When a neutral carbon vacancy (V_{C}) in Sc3C (space group R-3m) (Sc-rich environment, 36 atoms per supercell) is calculated with LDA (remark: doubtful: it includes the strain energy of another functional's geometry), the formation energy is 0.4 eV.